{"formula": "tetragonal Al2HfSc9", "sg": "P4/mmm, tetragonal", "xc": "r2SCAN", "⟨V_Bader⟩(Sc) [Å3]": 16.7, "⟨V_Bader⟩(Hf) [Å3]": 44.2, "⟨V_Bader⟩(Al) [Å3]": 37.0}
{"formula": "MoO(HSO4)(SO4)", "sg": "P21/c", "xc": "r²SCAN+U+rVV10", "volume [Å³ per atom]": 11.9}
{"formula": "hexagonal NiS8Ta4", "sg": "P63/mmc, hexagonal", "xc": "r2SCAN", "resistivity–mean free path product along the worst axis [×10⁻¹⁶ Ω m²]": 151, "degree of transport spin polarisation [%]": 19}
{"formula": "YPd7Ge2", "sg": "I4/mmm", "xc": "r2SCAN", "mean Bader effective charge QB of Y [e]": 1.75, "mean Bader effective charge QB of Pd [e]": -0.39, "mean Bader effective charge QB of Ge [e]": 0.49}
{"formula": "Ba3Mg2Ag7", "sg": "R-3m", "xc": "r2SCAN", "volume [Å³ per atom]": 25.0}
{"formula": "monoclinic Cl2FRbSn", "sg": "P21/m, monoclinic", "xc": "r²SCAN+rVV10", "main component Vzz of the EFG tensor at F [×10²¹ V/m²]": 8.88, "(Vxx − Vyy)/Vzz at the F site": 0.07}
{"formula": "Ba2InTeO6", "sg": "Fm-3m", "xc": "r2SCAN", "plasma energy [eV]": 3.18, "rms band velocity at the Fermi level [×10⁵ m/s]": 7.51, "product of resistivity and mean free path [×10⁻¹⁶ Ω m²]": 37.7}
{"formula": "orthorhombic PdSnSr2", "sg": "Amm2, orthorhombic", "xc": "r2SCAN", "volume-normalised absorption cross-section of a small spherical particle in water over 400–700 nm [μm²/μm³]": 27, "volume-normalised absorption cross-section of a small spherical particle in water over 700–1350 nm [μm²/μm³]": 5.6}